Calculated properties

compound	case	theory	remark	result
Ge/Si(001) heterojunction with Mg on an interfacial Ge or Si site	1.69×10¹⁴ per cm²	hybrid DFT (HSE06)	-	ΔE vs. main interface site (Si site, Si interior) 0.99 eV; E_rel (substitutional, Ge atomic layer 2, main interface site = 0) 0.00 eV; ΔE vs. main interface site (Ge site, Ge interior) -0.07 eV
film of cubic CdS(110) on Ge(110), fit 3	-	r2SCAN+rVV10	-	work of separation (WoS) 1.26 J/m²; minimum distance across the interface 2.29 Å; interfacial dipole step Δ_dip -0.01 eV
monolayer MoTe2 on AuAl2(111)	-	r2SCAN+rVV10 with HSE06 band edges	this method failed a lab check: a barrier's change between two contacts, against spectra	n-type SBH 0.549 eV; p-type SBH 0.826 eV
Pmmn Cu3Al(001) on P4mm BaTiO3(100)	-	r2SCAN+rVV10	this method failed a lab check: work of separation	work of interfacial separation 1.50 J/m²
HfS3 on HfS2	-	r2SCAN+rVV10	-	binding energy per unit area 15.25 meV Å⁻²; interlayer distance 3.382 Å; interfacial dipole shift -0.082 eV
Ag/Si interface with Ag(111) ∥ Si(111)	-	hybrid DFT (HSE06)	an idealized interface; the same calculation in r2SCAN failed its lab check	electron SBH 0.91 eV; valence-band Schottky barrier 0.24 eV
6H-SiC(000-1) with a Ti2AlC overlayer	-	r2SCAN with HSE06 band edges	this method failed its lab check	n-type SBH 0.40 eV; p-type SBH 2.50 eV
Al0.875Ga0.125N/Al0.0625Ga0.9375N on GaN(0001)	-	HSE06 + spin-orbit coupling	-	Ec(Al0.0625Ga0.9375N) - Ec(Al0.875Ga0.125N) -1.039 eV; calculated band gap Eg of Al0.875Ga0.125N 4.799 eV; calculated band gap Eg of Al0.0625Ga0.9375N 3.346 eV